Simulation summary

## TlBaF5 in Pmn21
G0W0@r²SCAN, before the exciton results
theoretical QP gap E<sub>g</sub> (G₀W₀, no e–h interaction): 5.51 eV